Computed values

Crystal  Symmetry  System  Functional  Remark  ²⁷Al isotropic hyperfine coupling constant [MHz]  ²⁷Al anisotropic hyperfine constant b (A∥ = a + 2b) [MHz]
α-Al2O3  R-3c  interstitial Ta, charge +2, spin 1/2, about Ci symmetry, nucleus: Al with 6 O at 1.80 to 2.01 Å, 2.9 Å from the atom with the most spin, mean of 2 alike  DD-PBE0 on HSE06 geometries  this charge is never the stable one; the isotropic part lacks core polarization  8.15  0.57
wurtzite AlN  P63mc  Be on Al's site next to C on N's site, charge -1, spin 1/2, about C3v symmetry, nucleus: Al with 3 N at 1.89 to 1.93 Å and 1 C at 1.90 Å, 1.9 Å from the atom with the most spin, mean of 3 alike  PBEsol on HSE06 geometries  the isotropic part lacks core polarization  -21.9  2.11